DFT results

an O vacancy near the interface of amorphous Al2O3 on ZnO(11-20), 4.2 Å into the amorphous Al2O3 from interface 2, at a site bonded to 3 Al by DFT-r2SCAN (remark: one site in one model; one charge is only metastable; not converged with the cell's size; a lower structure may be missing; the same calculation in HSE06 missed its lab check) -> thermodynamic charge-state transition energy (+2/+1) from the valence band top of ZnO 4.16 eV, thermodynamic charge-state transition energy (+2/0) from the valence band top of ZnO 2.97 eV